DFT results

cadmium bismuth oxide (Cd3BiO8) (R-3m, No. 166)
functional: DFT-PBE
remark: doubtful
density of states N(E) averaged over approximately E_F ± 0.4 eV: 1.297 states/eV per atom

tantalum tungsten carbide (Ta3W3C5) (Cm, No. 8), at the lattice parameters of Hf3W3C5
functional: DFT (r2SCAN)
density of states N(E) averaged over approximately E_F ± 0.4 eV: 0.373 states/eV per atom

Ag5Cu2Al5 intermetallic (P3m1, No. 156), +3% shear, axes [1-100] and [11-20]
functional: rev-vdW-DF2
remark: doubtful
density of states N(E) averaged over approximately E_F ± 0.4 eV: 0.337 states/eV per atom
total energy per atom referenced to zero strain: 0.124 meV atom⁻¹

HfTi3AlN3 (P-6m2), +2% uniaxial strain along [11-20], other dimensions held
functional: DFT-PBEsol
density of states N(E) averaged over approximately E_F ± 0.4 eV: 0.301 states/eV per atom
total energy per atom referenced to zero strain: 5.578 meV atom⁻¹
σ_uniaxial (tensile > 0): 7.534 GPa